Computed values

We ran r2SCAN+rVV10 on Li2HgGeSe4 (I-42m) (at 300 K) and found that its a-axis phonon thermal conductivity κ_ph is 1.9 W/m-K, its lattice contribution to the b-axis thermal conductivity is 1.9 W/m-K and its κ_ph ∥ c is 1.3 W/m-K.